Calculated properties

Ca2CuFeO3S, film with its surfaces parallel to the (100) planes, approximately 8 Å thick, with Co on the outermost Fe sites
functional: HSE06 hybrid DFT
work function Φ: 4.4 eV

SrO4Cl2 [Ccce, no. 68], freestanding sheet, 1-layer
functional: r2SCAN+rVV10
electron affinity χ: 1.4 eV

Pb3SnSe4 [P-1, no. 2], neutral Sn-on-Se antisite defect (next to 5 Pb and 1 Sn), pure-element reservoirs, 32-atom supercell
functional: DFT-LDA
remark: doubtful: it includes the strain energy of another functional's geometry
ΔEf: 2.0 eV

Ca3Ga2Ge4 [C2/m, no. 12], Ge-site In (next to 1 Ga and 2 Ge), 1 out of 12
functional: optPBE-vdW
D(E) averaged from about 0.4 eV below to about 0.4 eV above EF: 0.238 states/eV per atom

La2Pd3AgP4 [P-4m2, no. 115]
functional: vdW-DF2
ΔEf: -0.7 eV atom⁻¹

BaOs4Sb12 [Im-3], neutral Xe interstitial, 34-atom cell, from the pure elements
functional: DFT (PBEsol)
remark: doubtful: the cell, or its vacuum, may be too small for this result
ΔEf: 6.9 eV

ScIrSn [P-62m, no. 189]
functional: r2SCAN+D3(BJ)
ΔEf: -0.9 eV atom⁻¹

YFeSi(100) slab [P4/nmm, no. 129], film 12.0 angstroms in thickness
functional: BEEF-vdW
remark: doubtful: it includes the strain energy of another functional's geometry
E_surf: 1.8 J m-2